DFT results

DFT (PBEsol) predicts that rhombohedral Al4InAsSb4 (space group R3m, no. 160) has a hole mass (harmonic mean over directions) of 0.134 m_e. r2SCAN meta-GGA predicts that tetragonal CdBeGe2P4 (space group I-4, no. 82) has a hole mass (harmonic mean over directions) of 0.247 m_e, a shear modulus (Hill average) of 51.58 GPa, a Young's modulus (Hill average) of 127.9 GPa, an elastic constant C11 of 129.8 GPa and an elastic constant C12 of 56.20 GPa. MS2 gives trigonal ZnHgS2 (space group P3m1, no. 156) a hole mass (harmonic mean over directions) of 0.262 m_e. GLLB-SC gives trigonal Zn2MgSe3 (space group P3m1, no. 156) a hole mass (harmonic mean over directions) of 0.356 m_e. r²SCAN+D3(BJ) predicts that MgHgSiGeAs4 (space group I-4) has a hole mass (harmonic mean over directions) of 0.158 m_e and an energy of mixing from MgHgSi2As4 and MgHgGe2As4 in the I-4 structure of -0.380 meV/atom. r2SCAN meta-GGA predicts that rhombohedral Cu3K2RbAs2 (space group R-3m, no. 166) has a hole mass (harmonic mean over directions) of 0.829 m_e. DFT (PBEsol) gives monoclinic Cr3Rb3TeS5 (space group Cm, no. 8) (remark: doubtful) a hole mass (harmonic mean over directions) of 1.784 m_e. r2SCAN meta-GGA gives tetragonal Bi3Mg4Rb (space group P4/mmm, no. 123) a hole mass (harmonic mean over directions) of 0.467 m_e. DFT (PBEsol) predicts that Cs2WO2S2 (space group C2/c) (remark: doubtful) has a hole mass (harmonic mean over directions) of 2.655 m_e. r2SCAN meta-GGA gives cubic RuBa2H6 (space group Fm-3m, no. 225) a hole mass (harmonic mean over directions) of 4.777 m_e. DFT (PBEsol) gives monoclinic Cd3ZnTe3S (space group Cm, no. 8) a hole mass (harmonic mean over directions) of 0.166 m_e, a shear modulus (Hill average) of 16.98 GPa, a Young's modulus (Hill average) of 45.55 GPa, a Poisson's ratio (Hill average) of 0.341 and a longitudinal speed of sound in a polycrystal of 3.522 km/s. r2SCAN meta-GGA predicts that tetragonal Al2In3P5 (space group I-4m2, no. 119) has a hole mass (harmonic mean over directions) of 0.273 m_e, a shear modulus (Hill average) of 40.55 GPa, a Young's modulus (Hill average) of 103.6 GPa, an elastic constant C11 of 140.3 GPa and an elastic constant C12 of 32.65 GPa. DFT-LDA predicts that NaCd2AlS4 (space group I-42m) has a hole mass (harmonic mean over directions) of 0.790 m_e. PBEsol+D3(BJ) gives orthorhombic ZnBeTe2 (space group Pmc21, no. 26) a hole mass (harmonic mean over directions) of 0.317 m_e. DFT (PBEsol) gives orthorhombic Ag2BaSiSe2S2 (space group Fmm2, no. 42) a hole mass (harmonic mean over directions) of 0.429 m_e and a highest zone-centre vibration of the computed cell of 509.0 cm⁻¹. r2SCAN meta-GGA gives rhombohedral SrGeS2 (space group R-3m, no. 166) (remark: doubtful) a hole mass (harmonic mean over directions) of 0.526 m_e. r²SCAN+SOC gives triclinic GaAlZn3CdAg2S8 (space group P1, no. 1) a hole mass (harmonic mean over directions) of 0.661 m_e. DFT (PBEsol) predicts that tetragonal Mg4PbSeTe4 (space group I4/mmm, no. 139) has a hole mass (harmonic mean over directions) of 0.307 m_e, a shear modulus (Hill average) of 30.88 GPa, a Young's modulus (Hill average) of 76.93 GPa, an elastic constant C11 of 90.20 GPa and an elastic constant C12 of 38.40 GPa. HSE06 hybrid DFT gives monoclinic Hg2Cd2Se3S (space group C2, no. 5) a hole mass (harmonic mean over directions) of 0.168 m_e and an energy of mixing from CdHgSe2 and CdHgS2 in the I-42d structure of 2.915 meV/atom. r2SCAN meta-GGA predicts that tetragonal AlHg2CuS4 (space group I-42m, no. 121) has a hole mass (harmonic mean over directions) of 3.489 m_e. DFT (PBEsol) predicts that K2Li4LaAcAs4 (space group C2/m) has a hole mass (harmonic mean over directions) of 0.347 m_e, a shear modulus (Hill average) of 25.73 GPa, a Young's modulus (Hill average) of 60.26 GPa, a highest zone-centre vibration of the computed cell of 388.2 cm⁻¹, an energy of mixing from KLi2AcAs2 and KLi2LaAs2 in the P-3m1 structure of 3.185 meV/atom and a Poisson's ratio (Hill average) of 0.171. r2SCAN meta-GGA predicts that Na2Sb2STe2Se (space group P1) has a hole mass (harmonic mean over directions) of 0.355 m_e. r²SCAN+SOC predicts that Na3As (space group Pm-3m) (remark: doubtful) has a hole mass (harmonic mean over directions) of 1.355 m_e. DFT-LDA predicts that NaLi3Sn2O6 (space group P1) has a hole mass (harmonic mean over directions) of 1.917 m_e. MN15-L predicts that cubic Ge5SiN8 (space group F-43m, no. 216) has a hole mass (harmonic mean over directions) of 0.672 m_e. AM05 predicts that cubic HgKRbTe (space group F-43m, no. 216) has a hole mass (harmonic mean over directions) of 0.563 m_e, a shear modulus (Hill average) of 10.38 GPa, a Young's modulus (Hill average) of 26.09 GPa, an elastic constant C11 of 26.78 GPa and an elastic constant C12 of 13.46 GPa. DFT (PBEsol) gives Ca2SnPtO6 (space group C2/m) a hole mass (harmonic mean over directions) of 2.866 m_e, a shear modulus (Hill average) of 72.51 GPa, a Young's modulus (Hill average) of 187.6 GPa, a highest zone-centre vibration of the computed cell of 681.4 cm⁻¹, an energy of mixing from CaPtO3 and CaSnO3 in the Cmcm structure of 10.92 meV/atom and a Poisson's ratio (Hill average) of 0.294. DFT-LDA predicts that RbAg2AuS2 (space group C2/m) has a hole mass (harmonic mean over directions) of 0.514 m_e. MVS gives K3Na6AsP2 (space group Immm) a hole mass (harmonic mean over directions) of 0.478 m_e. DFT (PBEsol) predicts that tetragonal TiZnAgCuS4 (space group I-4, no. 82) has a hole mass (harmonic mean over directions) of 1.779 m_e, a shear modulus (Hill average) of 16.25 GPa, a Young's modulus (Hill average) of 45.67 GPa, an elastic constant C11 of 98.76 GPa and an elastic constant C12 of 78.73 GPa. DFT (PBEsol) predicts that rhombohedral AgSr2O2I (space group R-3m, no. 166) has a hole mass (harmonic mean over directions) of 0.657 m_e, a shear modulus (Hill average) of 18.34 GPa, a Young's modulus (Hill average) of 49.00 GPa, an elastic constant C11 of 80.57 GPa and an elastic constant C12 of 39.84 GPa. DFT (PBEsol) predicts that monoclinic HfNa2Br6 (space group C2/m, no. 12) has a hole mass (harmonic mean over directions) of 1.457 m_e.